crystal, space group, case, method, remark, enthalpy of solution at saturation [eV], relaxation volume ΔV_rel [Å³ per solute atom]
ThCr2Si2-type SrCo2Si2, I4/mmm, dilute Ga solute, r2SCAN, it replaces Si, 0.40, 3.9
B13C2, "R-3m, rhombohedral", dilute O_C, r2SCAN, -, 1.49, -0.2